First-principles data

## isolated slab with 4 metal-atom layers built from bulk P42/nmc HfO$_2$ in the (101) orientation, hkl relative to a 3.6 Å × 3.6 Å × 5.2 Å cell, unpassivated
HSE06 on r2SCAN+rVV10 geometries results
remark: not checked against measurements
surface energy per unit area (mean of both faces): 1.2 J/m²
ΔE$_{tot}$ w.r.t. the bulk P21/c phase: 572.5 meV per cation
E(parent bulk) − E(monoclinic P21/c bulk): 154.7 meV per cation
absolute electrostatic potential energy difference between the vacuum regions on either side of the slab: 0.00 eV

## isolated slab with 6 metal-atom layers built from bulk P42/nmc ZrO$_2$ in the (001) orientation, indexed to lattice parameters 3.6, 3.6 and 5.2 Å, peroxo groups on both faces, from 2 added O per 26 Å² cell on each
PBEsol on r2SCAN+rVV10 geometries results
remark: not checked against measurements
surface energy per unit area (mean of both faces, relative to the crystal and free O2 at 0 K): 1.6 J/m²
ΔE vs. bulk m-phase (P21/c) and free O$_2$ at 0 K: 515.8 meV per cation
E(parent bulk) − E(monoclinic P21/c bulk): 78.7 meV per cation
adsorption energy per O atom as peroxide, relative to the bare film and O$_2$ (negative if favorable): 0.219 eV
absolute electrostatic potential energy difference between the vacuum regions on either side of the slab: 0.00 eV